Compound & Case & Method & Remark & Result \\
\hline
a-InZnO (In:Zn = 1:3) & Zn atom (bonded to 4 O; 2.44 Å from the defect) at two interstitial H from a split H2 (charge 0; as one H on metal and a hydroxyl; the metals nearest to either H are Zn at 1.6 Å, Zn at 2.3 Å, Zn at 2.4 Å, Zn at 2.4 Å and Zn at 2.6 Å) & HSE06 on r2SCAN geometries & such values missed their lab check; a learned potential made the glass & quadrupole coupling C_Q of ⁶⁷Zn -14.6 MHz \\
amorphous In-Zn oxide (In:Zn = 1:5) & Zn atom (bonded to 4 O; 3.38 Å from the defect) at an O vacancy holding two H (charge 0; as two H on metals; the missing O was bonded to 2 In and 2 Zn; nearest metals Zn at 2.1 Å, Zn at 2.1 Å, In at 2.2 Å, In at 2.8 Å and Zn at 3.2 Å) & HSE06 on r2SCAN geometries & such values missed their lab check; a learned potential made the glass & quadrupole coupling C_Q of ⁶⁷Zn -19.0 MHz \\
amorphous InGaZnO_x (In/Ga/Zn molar ratio 1/3/6) & Zn atom (bonded to 5 O at 1.98 to 2.19 Å), defect-free, melt-quenched sample 5 & r2SCAN with semicore states & such values missed their lab check; a learned potential made the glass & quadrupole coupling C_Q of ⁶⁷Zn 9.3 MHz \\
a-GaZnO (Ga:Zn = 1:5) & Zn atom (bonded to 4 O; 3.39 Å from the defect) at an O vacancy (charge +2; the missing O was bonded to 4 Zn; nearest metals Zn at 2.1 Å, Zn at 2.4 Å, Zn at 2.5 Å, Zn at 2.5 Å and Zn at 3.0 Å) & HSE06 on r2SCAN geometries & such values missed their lab check; a learned potential made the glass & quadrupole coupling C_Q of ⁶⁷Zn 35.0 MHz \\
a-GaZnO (Ga:Zn = 1:1) & Zn atom (bonded to 4 O; 3.57 Å from the defect) at interstitial H (charge -1; as a hydroxyl; nearest metals Zn at 2.2 Å, Zn at 2.3 Å, Ga at 2.4 Å, Ga at 2.5 Å and Zn at 2.6 Å) & r²SCAN & such values missed their lab check; a learned potential made the glass; metals trap two of the electrons; includes a lasting rearrangement of the glass & quadrupole coupling C_Q of ⁶⁷Zn 40.8 MHz; field-gradient asymmetry η 0.13 \\
a-GaZnO (Ga:Zn = 2:1) & Zn atom (bonded to 4 O; to 3 O without the defect; 3.12 Å from the defect) at interstitial H (charge -1; as a hydroxyl; nearest metals Ga at 2.4 Å, Zn at 2.6 Å, Zn at 2.7 Å, Zn at 3.1 Å and Ga at 3.2 Å) & LAK on r2SCAN geometries & such values missed their lab check; a learned potential made the glass; metals trap two of the electrons; the sign means little, as η is near 1 & quadrupole coupling C_Q of ⁶⁷Zn 24.4 MHz \\
a-InZnO (In:Zn = 1:2) & Zn atom (bonded to 4 O at 1.90 to 2.06 Å) (the lower in coupling of 2 such), defect-free, melt-quenched sample 5 & LAK on r2SCAN geometries & such values missed their lab check; a learned potential made the glass & quadrupole coupling C_Q of ⁶⁷Zn 18.7 MHz \\
amorphous InGaZnO_x (In/Ga/Zn molar ratio 2/1/3) & Zn atom (bonded to 4 O; 3.13 Å from the defect) at an O vacancy holding two H (charge 0; as two H on metals; the missing O was bonded to 3 In and 1 Zn; nearest metals In at 2.0 Å, In at 2.1 Å, Zn at 2.5 Å, In at 2.6 Å and Zn at 3.2 Å) & LAK on r2SCAN geometries & such values missed their lab check; a learned potential made the glass & quadrupole coupling C_Q of ⁶⁷Zn -13.9 MHz \\
a-InZnO (In:Zn = 2:1) & Zn atom (neighbours O at 1.92, 1.96, 2.00, 2.17 and 2.43 Å; nearest metal Zn at 2.92 Å; 2.42 Å from the defect) at interstitial H (charge +1; as a hydroxyl; nearest metals Zn at 2.4 Å, Zn at 2.5 Å, In at 2.6 Å, Zn at 2.6 Å and Zn at 3.0 Å) & r²SCAN & such values missed their lab check; a learned potential made the glass & quadrupole coupling C_Q of ⁶⁷Zn 33.2 MHz; field-gradient asymmetry η 0.51 \\
amorphous InGaZnO_x (In/Ga/Zn molar ratio 1/1/2) & Zn atom (bonded to 4 O; 3.38 Å from the defect) at an O vacancy holding one H (charge +1; as H on metal; the missing O was bonded to 1 Ga and 2 Zn; nearest metals Ga at 1.9 Å, Zn at 1.9 Å, Zn at 2.5 Å, Ga at 3.3 Å and Zn at 3.4 Å) & r²SCAN & such values missed their lab check; a learned potential made the glass & quadrupole coupling C_Q of ⁶⁷Zn 33.4 MHz; field-gradient asymmetry η 0.49 \\
amorphous In-Ga-Zn oxide (In:Ga:Zn = 2:1:1) & Zn atom (bonded to 5 O and 1 H; to 5 O without the defect; 2.12 Å from the defect) at an O vacancy with one H 2.1 Å away (charge -1; as H on metal; the missing O was bonded to 2 Ga and 1 Zn; the metals nearest to the vacant site are Ga at 1.6 Å, Zn at 1.9 Å, Ga at 1.9 Å, Ga at 2.7 Å and Zn at 3.4 Å) & HSE06 on r2SCAN geometries & such values missed their lab check; a learned potential made the glass; it may ionize in a larger cell; metals trap two of the electrons, and in HSE06 such forms are almost never as stable as charge +1 & quadrupole coupling C_Q of ⁶⁷Zn 14.4 MHz \\
amorphous InGaZnO_x (In/Ga/Zn molar ratio 5/1/6) & Zn atom (bonded to 5 O; 3.98 Å from the defect) at an O vacancy holding two H (charge 0; as one H on metal and a hydroxyl; the missing O was bonded to 2 In and 1 Ga; nearest metals Ga at 1.9 Å, In at 2.3 Å, In at 2.5 Å, Zn at 3.2 Å and Zn at 3.8 Å) & r²SCAN & such values missed their lab check; a learned potential made the glass; it may ionize in a larger cell & quadrupole coupling C_Q of ⁶⁷Zn -28.0 MHz; field-gradient asymmetry η 0.63 \\
amorphous InGaZnO_x (In/Ga/Zn molar ratio 5/1/3) & Zn atom (bonded to 5 O; 3.33 Å from the defect) at an O vacancy holding one H (charge +1; as H on metal; the missing O was bonded to 2 In and 2 Zn; nearest metals Zn at 1.8 Å, In at 2.2 Å, In at 2.2 Å, Zn at 2.9 Å and Zn at 3.5 Å) & r²SCAN & such values missed their lab check; a learned potential made the glass; the sign means little, as η is near 1 & quadrupole coupling C_Q of ⁶⁷Zn 10.7 MHz; field-gradient asymmetry η 0.93 \\
a-InZnO (In:Zn = 1:1) & Zn atom (bonded to 5 O at 1.90 to 2.34 Å), defect-free, melt-quenched sample 5 & LAK on r2SCAN geometries & such values missed their lab check; a learned potential made the glass & quadrupole coupling C_Q of ⁶⁷Zn 23.4 MHz \\
a-GaZnO (Ga:Zn = 1:2) & Zn atom (bonded to 4 O; 3.91 Å from the defect) at interstitial H (charge -1; as a hydroxyl; nearest metals Zn at 2.4 Å, Zn at 2.5 Å, Zn at 2.6 Å, Zn at 2.6 Å and Ga at 3.2 Å) & HSE06 on r2SCAN geometries & such values missed their lab check; a learned potential made the glass; metals trap two of the electrons, and in HSE06 such forms are almost never as stable as charge +1; includes a lasting rearrangement of the glass & quadrupole coupling C_Q of ⁶⁷Zn 25.6 MHz \\
amorphous form of InGaZnO$_{4}$ & Zn atom (bonded to 4 O; to 3 O without the defect; 3.34 Å from the defect) at an O vacancy (charge +2; the missing O was bonded to 4 Zn; nearest metals Zn at 2.3 Å, Zn at 2.4 Å, Zn at 2.4 Å, Zn at 3.3 Å and Zn at 3.4 Å) & HSE06 on r2SCAN geometries & such values missed their lab check; a learned potential made the glass & quadrupole coupling C_Q of ⁶⁷Zn -34.0 MHz \\
amorphous InGaZnO_x (In/Ga/Zn molar ratio 1/1/4) & Zn atom (bonded to 4 O; 3.37 Å from the defect) at interstitial H (charge -1; as a hydroxyl; nearest metals Zn at 2.5 Å, Zn at 2.5 Å, Zn at 2.5 Å, Zn at 2.8 Å and Ga at 3.2 Å) & HSE06 on r2SCAN geometries & such values missed their lab check; a learned potential made the glass; it may ionize in a larger cell; metals trap two of the electrons, and in HSE06 such forms are almost never as stable as charge +1; the sign means little, as η is near 1 & quadrupole coupling C_Q of ⁶⁷Zn -22.5 MHz \\